DFT results

- one Nb atom on free-standing pristine monolayer 1H-MoSe2, at the transition state for passing through: r2SCAN+rVV10 deformation energy of the sheet 2.92 eV
- one Zn atom on free-standing pristine monolayer 1H-WS2, at the transition state for passing through: r2SCAN+rVV10 deformation energy of the sheet 7.57 eV
- Li adatom on free-standing single-layer 1T-PtSe₂ with a V_Pt monovacancy, at the saddle point for penetration through the sheet: r2SCAN+rVV10 deformation energy of the sheet 0.98 eV
- one Cs atom on free-standing monolayer h-BN with a single B vacancy, at the transition state for passing through: r2SCAN+rVV10 deformation energy of the sheet 6.64 eV
- one Y atom on a free-standing octahedral (1T) PtS₂ monolayer missing one S atom from its upper face, at the saddle point for penetration through the sheet: r2SCAN+rVV10 deformation energy of the sheet 6.12 eV
- single Ru atom on freestanding pristine hexagonal bilayer SiO₂, at the saddle point for penetration through the sheet: r2SCAN+rVV10 deformation energy of the sheet 1.51 eV
- one Fe atom on a free-standing octahedral (1T) PtS₂ monolayer missing one S atom from its upper face, at the saddle point for penetration through the sheet: r2SCAN+rVV10 deformation energy of the sheet 2.59 eV
- single Pt atom on S-deficient freestanding monolayer 1H-MoS₂, two neighbouring S atoms removed from the top surface, at the saddle point for penetration through the sheet: r2SCAN+rVV10 deformation energy of the sheet 4.85 eV
- one indium atom on an unsupported 1T-TiS₂ monolayer with two sulfur vacancies, one on each side, at the closest possible distance, at the saddle point for penetration through the sheet: r2SCAN+rVV10 deformation energy of the sheet 1.98 eV
- Mn (single atom) / free-standing pristine 1L 1T-HfS₂, at the saddle point for penetration through the sheet: r2SCAN+rVV10 deformation energy of the sheet 3.27 eV
- Cu adatom on a free-standing InSe monolayer containing a single top-layer Se vacancy, at the saddle point for penetration through the sheet: r2SCAN+rVV10 deformation energy of the sheet 1.00 eV
- single Ir adatom on free-standing pristine monolayer h-BN under 2% biaxial tensile strain, at the saddle point for penetration through the sheet: r2SCAN+rVV10 deformation energy of the sheet 11.20 eV
- isolated Sr atom on a suspended pristine GaS monolayer, at the saddle point for penetration through the sheet: r2SCAN+rVV10 deformation energy of the sheet 4.68 eV
- Ti (single atom) / free-standing pristine 1L 1T-ZrS₂, at the saddle point for penetration through the sheet: r2SCAN+rVV10 deformation energy of the sheet 4.09 eV
- one ruthenium atom on an unsupported 1T-HfSe₂ monolayer with two selenium vacancies, one on each side, at the closest possible distance, at the saddle point for penetration through the sheet: r2SCAN+rVV10 deformation energy of the sheet 1.25 eV
- one Sc atom on a free-standing trigonal-prismatic (1H) WS₂ monolayer lacking one S atom in the upper face and the S atom directly beneath it, at the saddle point for penetration through the sheet: r2SCAN+rVV10 deformation energy of the sheet 5.98 eV
- single Ca atom on freestanding pristine monolayer TaS₂ in the 1H phase, at the saddle point for penetration through the sheet: rev-vdW-DF2 deformation energy of the sheet 5.96 eV
- Ti adatom on free-standing 1H-phase MoS₂ monolayer under 2% biaxial tension with a top-face and a bottom-face S vacancy placed as close as possible, at the saddle point for penetration through the sheet: r2SCAN+rVV10 deformation energy of the sheet 2.96 eV
- one Ne atom on free-standing monolayer h-BN with a divacancy, at the transition state for permeation: r2SCAN+rVV10 (remark: bonds of the sheet break open) deformation energy of the sheet 2.36 eV, net spin moment 0.00 μB
- one Li atom on a free-standing octahedral (1T) PtS₂ monolayer missing one S atom from its upper face, at the saddle point for penetration through the sheet: r2SCAN+rVV10 deformation energy of the sheet 1.04 eV
- one Au atom on free-standing monolayer h-BN with a four-atom hole (one N and its three neighbours) whose 6 rim atoms are replaced by O, at the transition state for passing through: r2SCAN+rVV10 deformation energy of the sheet 0.20 eV
- single Ni atom on freestanding pristine monolayer MoTe₂ in the 1H phase, at the saddle point for penetration through the sheet: r2SCAN+rVV10 deformation energy of the sheet 1.17 eV
- single Zr atom on freestanding pristine monolayer TaS₂ in the 1H phase, at the saddle point for penetration through the sheet: rev-vdW-DF2 deformation energy of the sheet 6.63 eV
- Pt adatom on a free-standing InSe monolayer containing a single top-layer Se vacancy, at the saddle point for penetration through the sheet: r2SCAN+rVV10 deformation energy of the sheet 1.01 eV